Simulation summary

We ran r2SCAN+rVV10 on a parallel bilayer of CdI2-type ZnCl2 on GaS with its upper layer shifted 5/6 of the cell's long diagonal from AbbA AbC stacking (sites lettered from the bottom, anions in capitals, strained to a common lattice, AbbA BcA is at 1/3) (remark: not checked against measurements) and found that its energy relative to AbbA BcA stacking is 33.62 meV per unit cell, its interlayer spacing between the facing atomic planes is 3.485 Å and its electrostatic potential step (vacuum above minus below) is 44.2 mV.